Calculated properties

We ran DFT-PBEsol on the band of the bend of OH bonded to Hf (mixed with the torsion of OH bonded to Si; Hf-O stretch of OH bonded to Hf; one mode per cell) at the reacting site after the step Hf-O-H* + HfCl4 → Hf-O-HfCl3* + HCl (earlier: HfCl4 binds at O-H and loses Cl as HCl, then H2O replaces the grafted group's Cl with OH, releasing HCl (three times)) on α-cristobalite SiO2(101) with 4.9 single silanols per nm² (1.6 nm² cell) (remark: not checked against measurements; the product may have lower forms; rough, from few k-points) and found that its infrared intensity (per cell, summed over both in-plane directions) is 77 km/mol. When a C atom (in CO; bonded to O, and to Ni of the surface) of reacted Mo(CO)6 (split into C5MoO5 (on Ni and Si) and CO (on Ni)) on clean NiSi(010) surface (indexed in Pnma with b as the shortest axis) (coverage 0.89 per nm²) is calculated with RPBE ΔSCF on r²SCAN+rVV10 geometries (remark: not checked against measurements; the thin slab distorts; the surface is metastable, as it has a lower form; other products may be lower), the core-level C 1s binding-energy shift (relative to C bonded to O and Mo in gaseous hexacarbonylmolybdenum, after adding the adsorbate-free surface's work function) is -2.42 eV.